Formula	Symmetry	System	Functional	Remark	Activation volume for migration (positive when the barrier increases with pressure) [Å³]	Strain derivative of the migration barrier for biaxial strain in the (001) plane (tensile positive), minimum over orientations [meV/%]	Strain derivative of the migration barrier for biaxial strain in the (001) plane (tensile positive), maximum over orientations [meV/%]	Lower limit over orientations of the slope of hopping barrier versus tensile strain, uniaxial loading along [110] [meV/%]	Highest change in migration barrier per unit tensile strain over all orientations, uniaxial stress along [110] [meV/%]
zinc-blende GaAs	F-43m, No. 216	K_{i} migration, path: the lowest for long-range travel, charge +1	DFT-HSE06	the same calculation in r2SCAN missed its lab check	3.1	-50	5	-97	53